Q: What does RPBE give for S at the Σ19 (331)[1-10] symmetric tilt grain boundary in fcc Cu (0.9 solute atoms per nm²) (remark: the same calculation in r2SCAN missed its lab check)?
A: The most negative segregation energy among the sites, from the most stable site in bulk Cu (negative = attractive) is -0.56 eV.